Simulation summary

Calculations on the (1 1 0) facet of L10 PtCo (5.7 Å film) with DFT-PBE yield a mean distance to the nearest neighbour of 2.626 Å, a distance between the film's outermost nuclei of 3.787 Å and a shortest distance between two atoms of 2.603 Å.
With DFT-PBEsol, we obtain for the (0 0 1) facet of titanium mononitride (TiN) (10.5 Å film) a surface energy of 1.51 J/m².